Relaxed structures from a DFT study of Mg on Sc's site next to Mg on Sc's site in Sc2O3 (Ia-3)

They can include metastable forms and reference structures, such as a clean host or a free molecule. Learned potentials proposed many of the starting structures, and made any amorphous part.

A periodic cell (Mg2O96Sc62), relaxed in HSE06:
160
Lattice="0 9.8249 9.8249 -9.8249 -9.8249 0 0 -9.8249 9.8249" pbc="T T T"
O -3.887 -3.485 1.181
O -6.084 -5.997 1.515
Sc -7.361 -7.352 2.447
Sc -4.56 -4.92 2.474
Mg -2.533 -2.525 2.473
Sc -0.316 0.083 2.526
O -8.657 -8.754 3.406
O -6.096 -3.85 3.39
O -3.762 -1.076 3.395
O -1.077 -1.483 3.633
O -5.991 -8.307 3.746
O -3.836 -6.454 3.744
O -8.309 -6.077 3.843
O -3.428 -3.775 3.868
O -1.511 1.2 3.867
Sc -4.895 -2.461 4.538
Sc -0.006 2.486 4.574
Sc -7.375 -9.466 4.911
Sc -2.461 -5.248 4.899
Sc -7.365 -4.554 4.909
Sc -2.474 -0.371 4.857
Sc -4.908 -7.334 5.244
Sc -0.021 -2.439 5.217
O -8.294 -10.986 5.978
O -3.41 -8.635 5.956
O -6.433 -6.077 5.978
O -1.502 -3.733 5.968
O -3.401 1.159 5.971
O -8.754 -8.302 6.078
O -1.063 -6.414 6.078
O -5.982 -3.396 6.076
O -3.841 -1.52 6.075
O -1.076 3.389 6.077
O -8.649 -13.647 6.425
O -6.09 -8.749 6.419
O -3.749 -5.967 6.422
O -8.658 -3.85 6.424
O -1.157 -1.066 6.384
Sc -4.618 -9.719 7.315
Sc -7.348 -12.282 7.365
Sc -9.465 -9.831 7.36
Sc -7.378 -7.352 7.376
Sc -2.441 -7.359 7.368
Sc -5.262 -4.904 7.364
Sc -0.347 -4.899 7.363
Sc -7.363 -2.454 7.355
Sc -2.454 -2.446 7.352
Sc -4.558 -0.004 7.357
Sc -2.459 2.439 7.37
Sc -0.337 4.874 7.36
O -8.663 -15.807 8.307
O -1.146 -8.702 8.262
O -8.653 -5.993 8.31
O -3.747 -3.831 8.309
O -6.084 -1.065 8.314
O -1.161 1.046 8.309
O -5.937 -10.908 8.353
O -3.861 -8.36 8.642
O -8.758 -1.532 8.641
O -1.032 6.354 8.627
O -8.708 -11.342 8.654
O -8.295 -8.669 8.747
O -5.976 -6.432 8.654
O -1.062 -3.377 8.654
O -3.843 1.509 8.658
O -6.428 -13.578 8.771
O -1.524 -6.061 8.759
O -6.428 -3.747 8.755
O -3.396 -1.167 8.752
O -1.515 3.719 8.76
O -2.955 -11.185 9.249
Sc -0.014 -7.381 9.465
Sc -4.921 -2.451 9.471
Sc -0.001 2.441 9.479
Sc -4.925 -12.366 9.567
Sc -7.38 -15.101 9.827
Sc -7.34 -10.179 9.837
Mg -2.455 -9.255 9.826
Sc -7.356 -5.275 9.827
Sc -2.456 -4.54 9.823
Sc -7.399 -0.361 9.814
Sc -2.459 0.343 9.825
Sc -2.455 5.254 9.859
Sc -9.824 -2.533 10.121
Sc -9.816 -12.276 10.176
Sc -4.904 -7.382 10.187
Sc -4.914 2.443 10.178
O -1.949 -11.17 10.344
O -8.313 -13.572 10.891
O -6.436 -8.657 10.892
O -3.391 -6.057 10.891
O -8.303 -3.749 10.879
O -1.519 -1.168 10.902
O -6.446 1.153 10.902
O -3.391 3.71 10.893
O -8.764 -16.257 10.994
O -5.988 -11.353 11.009
O -1.054 -8.36 11.006
O -8.757 -6.428 10.987
O -3.851 -3.373 11
O -6.031 -1.517 10.995
O -1.069 1.506 10.994
O -8.659 -10.887 11.333
O -6.074 -5.978 11.345
O -1.169 -3.829 11.344
O -8.802 -1.086 11.298
O -3.755 1.042 11.343
O -1.162 6.001 11.319
O -3.767 -8.698 11.377
Sc -9.476 -14.732 12.279
Sc -7.372 -12.274 12.295
Sc -5.233 -9.824 12.287
Sc -7.369 -7.369 12.285
Sc -2.469 -7.368 12.272
Sc -9.499 -4.906 12.268
Sc -4.563 -4.902 12.281
Sc -7.396 -2.458 12.283
Sc -2.456 -2.448 12.292
Sc -5.279 -0.003 12.286
Sc -0.35 0 12.287
Sc -2.458 2.441 12.284
O -8.66 -8.751 13.218
O -1.168 -5.963 13.227
O -6.083 -3.819 13.224
O -1.17 3.836 13.21
O -3.758 -1.063 13.276
O -8.764 -13.22 13.571
O -5.983 -8.303 13.576
O -3.847 -6.414 13.574
O -8.762 -3.398 13.561
O -1.073 -1.515 13.582
O -6.442 -10.99 13.669
O -8.311 -6.072 13.669
O -3.406 -3.734 13.688
O -6.445 -1.164 13.67
O -1.512 1.157 13.681
Sc -9.823 -7.362 14.387
Sc -4.916 -2.451 14.41
Sc -7.366 -9.473 14.732
Sc -2.467 -5.271 14.732
Sc -7.375 -4.559 14.736
Sc -2.447 -0.347 14.762
Sc -9.808 -12.279 15.089
Sc -4.914 -7.373 15.09
O -8.311 -10.99 15.799
O -6.428 -6.071 15.809
O -1.514 -3.753 15.806
O -8.753 -8.304 15.9
O -5.971 -3.395 15.91
O -3.829 -1.493 16.03
O -6.079 -8.754 16.256
O -3.744 -5.984 16.263
O -1.161 -1.086 16.266
Sc -9.485 -9.808 17.2
Sc -7.37 -7.369 17.19
Sc -5.257 -4.917 17.199
Sc -2.385 -2.519 17.183
O -3.742 -3.816 18.132
O -5.98 -6.431 18.486
O -8.304 -8.662 18.58

A periodic cell (Mg2O96Sc62, charge -2), relaxed in HSE06:
160
Lattice="0 9.8249 9.8249 -9.8249 -9.8249 0 0 -9.8249 9.8249" pbc="T T T"
O -1.498 -1.154 1.056
O -3.852 -3.418 1.151
O -6.076 -5.983 1.516
Sc -7.37 -7.365 2.455
Sc -4.536 -4.873 2.456
Mg -2.476 -2.438 2.461
Sc -0.377 -0.032 2.46
O -8.66 -8.754 3.392
O -6.083 -3.842 3.383
O -3.75 -1.061 3.427
O -5.983 -8.31 3.745
O -3.841 -6.447 3.747
O -8.304 -6.075 3.84
O -1.044 -1.499 3.759
O -1.521 1.175 3.84
O -3.41 -3.767 3.854
Sc -4.884 -2.422 4.512
Sc -0.007 2.453 4.546
Sc -7.377 -9.468 4.91
Sc -2.47 -5.247 4.895
Sc -7.358 -4.542 4.903
Sc -2.482 -0.378 4.858
Sc -0.018 -2.442 5.25
Sc -4.911 -7.365 5.265
O -8.306 -10.987 5.98
O -3.396 -8.66 5.978
O -6.432 -6.076 5.975
O -1.515 -3.748 5.987
O -3.397 1.164 5.984
O -8.759 -8.306 6.073
O -1.067 -6.43 6.082
O -5.985 -3.394 6.077
O -3.847 -1.525 6.096
O -1.069 3.395 6.075
O -8.657 -13.672 6.43
O -6.08 -8.752 6.424
O -3.751 -5.982 6.43
O -8.662 -3.842 6.431
O -1.163 -1.08 6.446
Sc -7.368 -12.278 7.373
Sc -9.472 -9.83 7.37
Sc -4.561 -9.827 7.375
Sc -7.37 -7.369 7.372
Sc -2.458 -7.372 7.371
Sc -5.271 -4.908 7.362
Sc -0.353 -4.912 7.364
Sc -7.368 -2.454 7.363
Sc -2.453 -2.451 7.361
Sc -4.552 -0.002 7.361
Sc -2.46 2.456 7.364
Sc -0.362 4.916 7.374
O -8.66 -15.809 8.31
O -6.08 -10.888 8.293
O -1.165 -8.752 8.306
O -8.661 -5.978 8.304
O -3.749 -3.845 8.312
O -6.076 -1.071 8.312
O -1.169 1.068 8.309
O -3.853 -8.307 8.648
O -8.756 -11.345 8.66
O -3.399 -10.99 8.748
O -8.315 -8.657 8.746
O -5.986 -6.429 8.656
O -1.069 -3.399 8.664
O -8.756 -1.517 8.665
O -3.842 1.518 8.664
O -1.071 6.438 8.651
O -6.433 -13.576 8.751
O -1.52 -6.077 8.757
O -6.429 -3.747 8.757
O -3.395 -1.165 8.763
O -1.517 3.749 8.753
Sc -4.909 -12.28 9.503
Sc -9.824 -7.364 9.47
Sc -0.007 -7.374 9.473
Sc -4.913 -2.457 9.467
Sc -7.367 -15.087 9.829
Sc -7.367 -5.273 9.833
Sc -2.458 -4.559 9.826
Sc -7.376 -0.363 9.827
Sc -2.457 0.357 9.824
Sc -7.339 -10.173 9.852
Sc -2.466 -9.487 9.858
Sc -2.454 5.289 9.859
Sc -9.816 -12.28 10.179
Sc -4.92 -7.403 10.195
Sc -4.911 2.464 10.185
Sc -0.035 7.371 10.204
O -8.317 -13.573 10.889
O -6.444 -8.644 10.878
O -3.396 -6.068 10.895
O -8.291 -3.748 10.9
O -1.523 -1.165 10.894
O -6.43 1.163 10.894
O -3.388 3.736 10.895
O -8.754 -16.254 10.99
O -6.006 -11.367 10.964
O -1.068 -8.296 10.99
O -8.758 -6.428 10.985
O -3.845 -3.39 10.991
O -5.978 -1.519 10.991
O -1.071 1.515 10.99
O -8.673 -10.888 11.339
O -3.741 -8.743 11.328
O -6.075 -5.978 11.345
O -1.169 -3.84 11.345
O -3.749 1.065 11.344
O -1.15 5.966 11.324
O -8.65 -1.072 11.351
Sc -9.466 -14.729 12.285
Sc -7.337 -12.241 12.281
Mg -5.215 -9.838 12.29
Sc -7.343 -7.402 12.284
Sc -2.476 -7.392 12.271
Sc -9.485 -4.905 12.269
Sc -4.557 -4.92 12.279
Sc -7.374 -2.463 12.281
Sc -2.456 -2.456 12.28
Sc -5.271 0 12.28
Sc -0.356 0.002 12.281
Sc -2.458 2.46 12.286
O -8.67 -8.76 13.219
O -1.163 -5.976 13.22
O -6.074 -3.844 13.223
O -3.749 -1.069 13.218
O -1.168 3.836 13.222
O -8.762 -13.22 13.575
O -6.002 -8.272 13.599
O -3.842 -6.42 13.573
O -8.748 -3.398 13.572
O -1.073 -1.519 13.572
O -6.457 -10.999 13.678
O -8.314 -6.08 13.675
O -3.393 -3.743 13.668
O -6.428 -1.165 13.67
O -1.52 1.161 13.67
Sc -9.819 -7.365 14.386
Sc -4.915 -2.459 14.383
Sc -7.341 -9.479 14.705
Sc -2.455 -5.27 14.733
Sc -7.377 -4.565 14.736
Sc -2.457 -0.355 14.739
Sc -9.82 -12.281 15.093
Sc -4.922 -7.384 15.079
O -8.317 -10.99 15.815
O -6.432 -6.077 15.815
O -1.518 -3.747 15.803
O -8.754 -8.307 15.906
O -5.98 -3.394 15.9
O -3.845 -1.516 15.896
O -6.076 -8.761 16.269
O -3.745 -5.979 16.253
O -1.169 -1.066 16.252
Sc -9.47 -9.826 17.195
Sc -7.368 -7.373 17.19
Sc -5.263 -4.909 17.196
Sc -2.464 -2.459 17.201
O -3.746 -3.842 18.119
O -5.979 -6.431 18.487
O -8.307 -8.661 18.586

A periodic cell (Mg2O96Sc62), relaxed in DD-r2SCAN (23.5% exact exchange):
160
Lattice="0 9.7988 9.7988 -9.7988 -9.7988 0 0 -9.7988 9.7988" pbc="T T T"
O -3.873 -3.471 1.18
O -6.068 -5.98 1.511
Sc -7.343 -7.334 2.441
Sc -4.549 -4.907 2.466
Mg -2.527 -2.52 2.468
Sc -0.319 0.078 2.515
O -8.635 -8.733 3.395
O -6.08 -3.842 3.38
O -3.751 -1.077 3.381
O -1.076 -1.485 3.621
O -5.975 -8.286 3.736
O -3.827 -6.438 3.734
O -8.287 -6.063 3.833
O -3.417 -3.765 3.856
O -1.509 1.194 3.856
Sc -4.882 -2.457 4.527
Sc -0.006 2.475 4.562
Sc -2.469 -0.37 4.843
Sc -7.356 -9.444 4.897
Sc -2.454 -5.234 4.886
Sc -7.345 -4.546 4.895
Sc -4.896 -7.318 5.228
Sc -0.022 -2.434 5.2
O -3.4 -8.614 5.941
O -8.273 -10.959 5.961
O -6.417 -6.063 5.961
O -1.499 -3.724 5.952
O -3.392 1.155 5.953
O -8.732 -8.282 6.062
O -1.06 -6.399 6.061
O -5.965 -3.388 6.059
O -3.833 -1.517 6.058
O -1.073 3.378 6.061
O -8.627 -13.612 6.408
O -6.073 -8.729 6.403
O -3.739 -5.953 6.405
O -8.635 -3.842 6.408
O -1.155 -1.063 6.366
Sc -7.329 -12.25 7.346
Sc -9.444 -9.807 7.34
Sc -4.604 -9.697 7.299
Sc -2.436 -7.341 7.348
Sc -5.246 -4.892 7.344
Sc -0.344 -4.887 7.343
Sc -7.344 -2.448 7.335
Sc -2.449 -2.441 7.332
Sc -4.549 -0.005 7.336
Sc -0.335 4.86 7.34
Sc -7.358 -7.335 7.356
Sc -2.453 2.431 7.35
O -1.147 -8.684 8.243
O -8.64 -15.765 8.284
O -5.923 -10.88 8.33
O -8.63 -5.977 8.287
O -3.737 -3.822 8.286
O -6.069 -1.062 8.291
O -1.159 1.043 8.285
O -8.686 -11.313 8.63
O -3.849 -8.337 8.62
O -5.96 -6.417 8.631
O -1.06 -3.368 8.63
O -8.737 -1.529 8.617
O -3.834 1.505 8.634
O -1.031 6.338 8.604
O -6.411 -13.542 8.748
O -8.273 -8.647 8.724
O -1.52 -6.046 8.736
O -6.412 -3.738 8.732
O -3.388 -1.165 8.728
O -1.512 3.709 8.737
O -2.951 -11.149 9.222
Sc -0.015 -7.363 9.442
Sc -4.908 -2.445 9.447
Sc -4.911 -12.331 9.543
Sc -0.001 2.434 9.455
Sc -7.36 -15.06 9.801
Sc -7.322 -10.151 9.81
Mg -2.45 -9.231 9.799
Sc -7.337 -5.259 9.801
Sc -2.451 -4.531 9.796
Sc -7.38 -0.359 9.788
Sc -2.453 0.34 9.798
Sc -2.449 5.239 9.834
Sc -9.791 -12.244 10.146
Sc -4.901 2.436 10.148
Sc -0.001 7.275 10.093
Sc -4.891 -7.363 10.157
O -1.943 -11.136 10.316
O -8.282 -3.739 10.849
O -8.291 -13.537 10.861
O -6.419 -8.635 10.862
O -3.383 -6.042 10.861
O -1.516 -1.166 10.872
O -6.43 1.149 10.871
O -3.382 3.701 10.863
O -8.743 -16.216 10.964
O -5.972 -11.324 10.979
O -1.054 -8.338 10.975
O -8.735 -6.412 10.958
O -3.842 -3.364 10.971
O -6.014 -1.515 10.965
O -1.066 1.502 10.965
O -8.636 -10.858 11.303
O -3.754 -8.68 11.342
O -6.059 -5.962 11.315
O -1.166 -3.821 11.314
O -8.777 -1.083 11.268
O -3.745 1.038 11.313
O -1.161 5.989 11.292
Sc -9.454 -14.694 12.246
Sc -2.462 -7.35 12.238
Sc -9.477 -4.892 12.236
Sc -4.554 -4.89 12.248
Sc -7.377 -2.452 12.249
Sc -7.353 -12.243 12.262
Sc -5.217 -9.8 12.252
Sc -7.349 -7.35 12.251
Sc -2.45 -2.443 12.259
Sc -5.263 -0.004 12.253
Sc -0.347 -0.001 12.254
Sc -2.451 2.434 12.251
O -8.637 -8.73 13.182
O -1.165 -5.949 13.19
O -6.067 -3.81 13.188
O -3.748 -1.06 13.239
O -1.168 3.825 13.174
O -8.742 -13.186 13.534
O -5.966 -8.281 13.538
O -3.838 -6.398 13.537
O -8.739 -3.39 13.524
O -1.069 -1.513 13.545
O -6.425 -10.962 13.633
O -8.288 -6.056 13.632
O -6.428 -1.162 13.634
O -1.509 1.153 13.645
O -3.397 -3.724 13.652
Sc -9.797 -7.343 14.35
Sc -4.903 -2.445 14.374
Sc -7.347 -9.45 14.693
Sc -2.461 -5.256 14.693
Sc -7.356 -4.549 14.697
Sc -2.44 -0.345 14.722
Sc -9.783 -12.248 15.046
Sc -4.901 -7.354 15.047
O -8.289 -10.962 15.757
O -6.411 -6.055 15.766
O -1.511 -3.744 15.763
O -8.731 -8.283 15.858
O -5.955 -3.386 15.868
O -3.821 -1.492 15.986
O -6.064 -8.732 16.212
O -3.734 -5.968 16.22
O -1.159 -1.083 16.223
Sc -7.351 -7.35 17.144
Sc -2.38 -2.511 17.139
Sc -9.463 -9.784 17.154
Sc -5.241 -4.905 17.154
O -3.732 -3.805 18.084
O -5.964 -6.415 18.436
O -8.283 -8.639 18.531

A periodic cell (Mg2O96Sc62, charge -2), relaxed in DD-r2SCAN (23.5% exact exchange):
160
Lattice="0 9.7988 9.7988 -9.7988 -9.7988 0 0 -9.7988 9.7988" pbc="T T T"
O -1.497 -1.153 1.055
O -3.84 -3.406 1.151
O -6.06 -5.967 1.513
Sc -7.351 -7.346 2.449
Sc -4.525 -4.86 2.449
Mg -2.47 -2.431 2.454
Sc -0.375 -0.033 2.454
O -8.637 -8.732 3.383
O -6.067 -3.833 3.374
O -3.741 -1.058 3.413
O -5.966 -8.287 3.736
O -3.832 -6.429 3.737
O -1.044 -1.499 3.748
O -8.282 -6.06 3.832
O -3.398 -3.755 3.843
O -1.517 1.171 3.833
Sc -4.871 -2.416 4.5
Sc -0.007 2.445 4.537
Sc -2.477 -0.377 4.845
Sc -7.357 -9.445 4.897
Sc -2.463 -5.231 4.882
Sc -7.338 -4.532 4.89
Sc -4.898 -7.345 5.25
Sc -0.019 -2.437 5.234
O -8.284 -10.959 5.964
O -3.387 -8.637 5.962
O -6.415 -6.061 5.96
O -1.512 -3.739 5.972
O -3.387 1.16 5.968
O -8.737 -8.284 6.058
O -1.064 -6.414 6.067
O -5.968 -3.385 6.061
O -3.838 -1.522 6.08
O -1.066 3.385 6.061
O -8.634 -13.637 6.414
O -6.064 -8.73 6.408
O -3.74 -5.965 6.413
O -8.639 -3.833 6.415
O -1.162 -1.076 6.429
Sc -5.255 -4.895 7.343
Sc -0.35 -4.899 7.345
Sc -7.348 -2.448 7.343
Sc -2.447 -2.445 7.342
Sc -4.542 -0.003 7.341
Sc -2.453 2.449 7.345
Sc -7.349 -12.246 7.354
Sc -9.449 -9.805 7.351
Sc -4.551 -9.801 7.355
Sc -2.452 -7.352 7.353
Sc -7.35 -7.35 7.353
Sc -0.358 4.902 7.355
O -8.637 -15.766 8.289
O -6.065 -10.859 8.271
O -1.164 -8.731 8.286
O -8.638 -5.962 8.282
O -3.738 -3.836 8.29
O -6.061 -1.068 8.29
O -1.166 1.064 8.288
O -8.733 -11.315 8.637
O -3.843 -8.285 8.626
O -5.969 -6.412 8.633
O -1.066 -3.39 8.641
O -8.733 -1.514 8.643
O -3.832 1.514 8.641
O -1.067 6.421 8.629
O -6.416 -13.54 8.73
O -3.39 -10.961 8.725
O -8.293 -8.634 8.724
O -1.516 -6.062 8.735
O -6.413 -3.737 8.735
O -3.386 -1.163 8.741
O -1.513 3.739 8.732
Sc -9.798 -7.345 9.448
Sc -4.901 -2.451 9.445
Sc -4.895 -12.246 9.481
Sc -0.007 -7.355 9.452
Sc -7.347 -15.045 9.804
Sc -7.32 -10.143 9.827
Sc -2.462 -9.465 9.834
Sc -7.347 -5.257 9.807
Sc -2.452 -4.55 9.8
Sc -7.357 -0.36 9.801
Sc -2.451 0.354 9.799
Sc -2.447 5.274 9.834
Sc -9.791 -12.247 10.151
Sc -4.907 -7.384 10.168
Sc -4.898 2.458 10.157
Sc -0.035 7.351 10.177
O -8.294 -13.536 10.86
O -5.988 -11.334 10.937
O -6.428 -8.622 10.851
O -3.387 -6.053 10.867
O -8.27 -3.738 10.87
O -1.52 -1.163 10.865
O -6.413 1.16 10.865
O -3.378 3.726 10.866
O -8.731 -16.211 10.962
O -1.066 -8.275 10.963
O -8.736 -6.412 10.958
O -3.835 -3.381 10.963
O -5.962 -1.515 10.963
O -1.067 1.511 10.962
O -8.65 -10.859 11.31
O -3.734 -8.722 11.301
O -6.059 -5.962 11.316
O -1.166 -3.831 11.316
O -8.627 -1.068 11.322
O -3.739 1.061 11.315
O -1.149 5.951 11.298
Sc -7.318 -12.209 12.248
Sc -2.471 -7.373 12.241
Sc -9.462 -4.892 12.238
Sc -4.548 -4.907 12.247
Sc -7.355 -2.457 12.249
Sc -2.45 -2.45 12.248
Sc -5.255 0 12.248
Sc -0.353 0.001 12.249
Sc -9.444 -14.691 12.253
Mg -5.201 -9.813 12.257
Sc -7.324 -7.382 12.252
Sc -2.452 2.454 12.254
O -8.647 -8.737 13.185
O -1.161 -5.96 13.185
O -6.058 -3.835 13.188
O -3.739 -1.065 13.183
O -1.165 3.825 13.187
O -8.739 -13.185 13.538
O -3.833 -6.403 13.538
O -8.725 -3.389 13.537
O -1.069 -1.515 13.536
O -6.439 -10.97 13.641
O -5.984 -8.254 13.561
O -8.291 -6.065 13.639
O -3.384 -3.733 13.633
O -6.411 -1.162 13.635
O -1.517 1.158 13.635
Sc -4.902 -2.452 14.347
Sc -9.793 -7.347 14.35
Sc -7.321 -9.456 14.667
Sc -2.448 -5.255 14.695
Sc -7.357 -4.555 14.698
Sc -2.45 -0.352 14.701
Sc -4.908 -7.365 15.037
Sc -9.794 -12.248 15.051
O -8.294 -10.962 15.773
O -6.414 -6.061 15.772
O -1.514 -3.737 15.761
O -8.732 -8.285 15.865
O -5.964 -3.385 15.859
O -3.835 -1.513 15.855
O -6.061 -8.739 16.226
O -3.734 -5.963 16.211
O -1.166 -1.062 16.21
Sc -7.349 -7.354 17.145
Sc -9.447 -9.8 17.15
Sc -5.246 -4.897 17.151
Sc -2.457 -2.452 17.156
O -3.735 -3.832 18.072
O -5.962 -6.415 18.438
O -8.285 -8.638 18.538

A periodic cell (Mg2O96Sc62), relaxed in r2SCAN:
160
Lattice="0 9.8338 9.8338 -9.8338 -9.8338 0 0 -9.8338 9.8338" pbc="T T T"
O -3.889 -3.484 1.185
O -6.092 -6 1.517
Sc -7.368 -7.36 2.449
Sc -4.564 -4.925 2.475
Mg -2.534 -2.523 2.47
Sc -0.319 0.08 2.522
O -8.665 -8.767 3.406
O -6.104 -3.858 3.391
O -3.763 -1.079 3.393
O -1.079 -1.49 3.631
O -5.995 -8.315 3.747
O -3.843 -6.462 3.745
O -8.316 -6.086 3.848
O -3.428 -3.775 3.869
O -1.516 1.201 3.872
Sc -4.9 -2.466 4.542
Sc -0.007 2.485 4.577
Sc -7.382 -9.477 4.914
Sc -2.464 -5.253 4.902
Sc -7.372 -4.561 4.913
Sc -2.478 -0.371 4.86
Sc -4.913 -7.343 5.248
Sc -0.022 -2.441 5.219
O -8.302 -11 5.979
O -3.411 -8.642 5.959
O -6.44 -6.086 5.98
O -1.505 -3.735 5.969
O -3.404 1.161 5.972
O -8.765 -8.311 6.085
O -1.062 -6.422 6.085
O -5.984 -3.4 6.082
O -3.849 -1.523 6.082
O -1.075 3.39 6.084
O -8.656 -13.662 6.431
O -6.097 -8.762 6.426
O -3.751 -5.97 6.427
O -8.664 -3.858 6.432
O -1.161 -1.064 6.389
Sc -4.622 -9.73 7.325
Sc -7.356 -12.293 7.371
Sc -9.475 -9.842 7.366
Sc -7.386 -7.36 7.383
Sc -2.443 -7.367 7.374
Sc -5.266 -4.91 7.37
Sc -0.347 -4.904 7.369
Sc -7.37 -2.457 7.361
Sc -2.457 -2.449 7.358
Sc -4.564 -0.005 7.362
Sc -2.462 2.44 7.376
Sc -0.337 4.877 7.367
O -8.669 -15.819 8.313
O -1.151 -8.718 8.271
O -8.659 -5.996 8.316
O -3.749 -3.838 8.314
O -6.092 -1.063 8.32
O -1.165 1.044 8.314
O -5.946 -10.918 8.36
O -8.77 -1.535 8.646
O -1.032 6.362 8.634
O -8.72 -11.354 8.659
O -3.864 -8.367 8.651
O -5.979 -6.44 8.66
O -1.061 -3.38 8.659
O -3.85 1.511 8.663
O -6.436 -13.59 8.781
O -8.302 -8.676 8.757
O -1.526 -6.069 8.769
O -6.436 -3.749 8.765
O -3.399 -1.171 8.761
O -1.517 3.72 8.77
O -2.966 -11.189 9.255
Sc -0.015 -7.388 9.473
Sc -4.926 -2.454 9.48
Sc -0.001 2.441 9.487
Sc -4.931 -12.378 9.576
Sc -7.387 -15.115 9.836
Sc -7.347 -10.189 9.845
Mg -2.458 -9.269 9.835
Sc -7.362 -5.28 9.836
Sc -2.459 -4.546 9.831
Sc -7.406 -0.362 9.823
Sc -2.461 0.342 9.833
Sc -2.457 5.258 9.867
Sc -9.831 -2.535 10.131
Sc -9.826 -12.288 10.184
Sc -4.908 -7.389 10.195
Sc -4.919 2.444 10.186
O -1.941 -11.177 10.382
O -8.32 -13.583 10.898
O -6.443 -8.663 10.899
O -3.395 -6.065 10.898
O -8.31 -3.752 10.885
O -1.522 -1.172 10.909
O -6.453 1.155 10.908
O -3.394 3.711 10.899
O -8.776 -16.274 11.005
O -5.99 -11.365 11.021
O -1.057 -8.365 11.014
O -8.768 -6.436 10.999
O -3.858 -3.376 11.012
O -6.033 -1.52 11.006
O -1.067 1.508 11.006
O -8.665 -10.894 11.344
O -8.805 -1.087 11.308
O -1.166 6.005 11.332
O -3.767 -8.713 11.385
O -6.082 -5.981 11.356
O -1.172 -3.836 11.355
O -3.756 1.039 11.354
Sc -9.486 -14.747 12.29
Sc -7.379 -12.286 12.306
Sc -5.237 -9.834 12.297
Sc -7.376 -7.377 12.295
Sc -2.472 -7.376 12.282
Sc -9.509 -4.911 12.279
Sc -4.569 -4.907 12.291
Sc -7.402 -2.461 12.294
Sc -2.459 -2.451 12.303
Sc -5.283 -0.004 12.296
Sc -0.35 -0.001 12.298
Sc -2.46 2.443 12.294
O -8.667 -8.763 13.229
O -1.171 -5.967 13.237
O -6.09 -3.825 13.235
O -1.174 3.841 13.221
O -3.759 -1.062 13.287
O -8.775 -13.233 13.581
O -5.986 -8.31 13.586
O -3.854 -6.422 13.583
O -8.774 -3.402 13.57
O -1.071 -1.519 13.592
O -6.449 -11.003 13.684
O -8.318 -6.08 13.684
O -3.409 -3.736 13.703
O -6.452 -1.168 13.686
O -1.515 1.159 13.696
Sc -9.833 -7.37 14.4
Sc -4.92 -2.454 14.425
Sc -7.373 -9.483 14.745
Sc -2.47 -5.277 14.745
Sc -7.383 -4.565 14.749
Sc -2.45 -0.348 14.775
Sc -9.817 -12.29 15.102
Sc -4.919 -7.38 15.102
O -8.318 -11.003 15.81
O -6.435 -6.079 15.82
O -1.517 -3.756 15.818
O -8.765 -8.312 15.916
O -5.974 -3.398 15.927
O -3.837 -1.498 16.046
O -6.087 -8.766 16.271
O -3.746 -5.988 16.279
O -1.164 -1.084 16.281
Sc -9.495 -9.818 17.215
Sc -7.377 -7.376 17.205
Sc -5.261 -4.923 17.215
Sc -2.389 -2.521 17.198
O -3.744 -3.822 18.147
O -5.983 -6.439 18.5
O -8.311 -8.668 18.6
